Computed values

Ca3SiO in Imma, (011) surface, ending in half a plane of O over 2 Ca
functional: DFT (r2SCAN)
outer atoms move out from slab middle (O): -0.35 Å

WFeB in #62, (100) surface plane, terminated by B over Fe
functional: DFT (r2SCAN)
outer atoms move out from slab middle (B): -0.28 Å

AgVP2S6 in P2/c, (010) surface, ending in Ag over 2 S
functional: r2SCAN+rVV10
outer atoms move out from slab middle (Ag): -0.63 Å

Ba₂ZnF₆ in #64, (001) surface plane, terminated by a half-occupied layer of F over F
functional: DFT (r2SCAN)
outer atoms move out from slab middle (F): -0.01 Å

MnPSe₃ in #148, (10-11) surface plane, terminated by P over Se
functional: r2SCAN+rVV10
outer atoms move out from slab middle (P): 0.12 Å

AgCd₂GaTe₄ in #121, (001) surface plane, terminated by a half-occupied layer of Cd over 2 Te
functional: r2SCAN+rVV10
outer atoms move out from slab middle (Cd): -1.54 Å

Ga₂TaSbO₈ in #65, (010) surface plane, terminated by 2 O over Ga₂TaSbO₄
functional: DFT (r2SCAN)
outer atoms move out from slab middle (O): 0.02 Å

UAs2 in P4/nmm, (101) surface, ending in As over As and U
functional: DFT (r2SCAN)
outer atoms move out from slab middle (As): -0.02 Å

tetragonal TiRh, (001) surface plane, terminated by a half-occupied layer of Ti over Rh
functional: DFT (r2SCAN)
outer atoms move out from slab middle (Ti): -0.39 Å

SrMg₂Ir in #63, (100) surface plane, terminated by SrMg₂Ir over SrMg₂Ir
functional: DFT (r2SCAN)
outer atoms move out from slab middle (Mg): -0.04 Å
outer atoms move out from slab middle (Sr): -0.02 Å
outer atoms move out from slab middle (Ir): -0.19 Å

C15 ZrZn2 in Fd-3m, (110) surface, ending in half a plane of Zn over ZrZn
functional: DFT (r2SCAN)
outer atoms move out from slab middle (Zn): -0.14 Å

ordered Sn₀.₅Ge₀.₅ in #186, (10-10) surface plane, terminated by SnGe over SnGe
functional: DFT (r2SCAN)
outer atoms move out from slab middle (Sn): -0.55 Å
outer atoms move out from slab middle (Ge): 0.32 Å

UCoGa₅ in #123, (112) surface plane, terminated by 2 Ga over UCoGa
functional: DFT (r2SCAN)
outer atoms move out from slab middle (Ga): 0.02 Å

Y₂MgZn₄ in #12, (100) surface plane, terminated by a half-occupied layer of Mg over Zn
functional: DFT (r2SCAN)
outer atoms move out from slab middle (Mg): -0.17 Å

Sr₃CuRhO₆ in #15, (010) surface plane, terminated by Sr₂O₂ over Sr
functional: DFT (r2SCAN)
outer atoms move out from slab middle (Sr): -0.15 Å
outer atoms move out from slab middle (O): 0.00 Å

FeSbO4 in Cmmm, (131) surface, ending in O over O and FeSb
functional: r2SCAN+U
outer atoms move out from slab middle (O): 0.09 Å

KHgSbS₃ in #15, (11-3) surface plane, terminated by a half-occupied layer of K over S
functional: r2SCAN+rVV10
outer atoms move out from slab middle (K): -0.17 Å

Y2PdAu in P21/m, (001) surface, ending in Y over Au
functional: DFT (r2SCAN)
outer atoms move out from slab middle (Y): -0.20 Å

Na2Mn3Cl8 in R-3m, (0001) surface, ending in Na over 4 Cl
functional: r2SCAN+U
outer atoms move out from slab middle (Na): -0.65 Å

ErAsTe in Pnma, (101) surface, ending in ErTe over Te
functional: DFT (r2SCAN)
outer atoms move out from slab middle (Er): -0.38 Å
outer atoms move out from slab middle (Te): 0.13 Å

β-MgPd₃, (110) surface plane, terminated by a half-occupied layer of Pd over MgPd
functional: DFT (r2SCAN)
outer atoms move out from slab middle (Pd): -0.15 Å

D019 Fe₃Sn, (10-10) surface plane, terminated by Sn over Fe
functional: DFT (r2SCAN)
outer atoms move out from slab middle (Sn): 0.11 Å

HgZn3Te4 in Pmn21, (010) surface, ending in Zn2Te2 over Te
functional: r2SCAN+rVV10
outer atoms move out from slab middle (Zn): -0.65 Å
outer atoms move out from slab middle (Te): 0.21 Å

Pd₆Te in #166, (10-11) surface plane, terminated by a half-occupied layer of Te over Pd
functional: DFT (r2SCAN)
outer atoms move out from slab middle (Te): -0.28 Å

ScO in #59, (101) surface plane, terminated by 2 O over O
functional: DFT (r2SCAN)
outer atoms move out from slab middle (O): -0.11 Å

Sc₄TeS₂ in #63, (130) surface plane, terminated by Te over Sc
functional: DFT (r2SCAN)
outer atoms move out from slab middle (Te): 0.22 Å

Na2Li2B2O5 in Cmcm, (001) surface, ending in half a plane of NaO over B
functional: DFT (r2SCAN)
outer atoms move out from slab middle (Na): -0.35 Å
outer atoms move out from slab middle (O): -0.71 Å

K₃FeO₃ in #12, (110) surface plane, terminated by O over K
functional: r2SCAN+U
outer atoms move out from slab middle (O): -0.25 Å

MgCrF₆ in #148, (01-12) surface plane, terminated by F over 2 F
functional: r2SCAN+U
outer atoms move out from slab middle (F): 0.07 Å

V₅Al₂C₃ in #166, (01-12) surface plane, terminated by Al over V, V, C and VC
functional: DFT (r2SCAN)
outer atoms move out from slab middle (Al): -0.17 Å

CuSeO₄ in #11, (001) surface plane, terminated by O (out of SeO) over Se (out of SeO) and 2 O
functional: DFT (r2SCAN)
outer atoms move out from slab middle (O): 0.01 Å

ordered In₀.₇₅Al₀.₂₅Sb in #215, (100) surface plane, terminated by a half-occupied layer of In over 2 Sb
functional: r2SCAN+rVV10
outer atoms move out from slab middle (In): -1.40 Å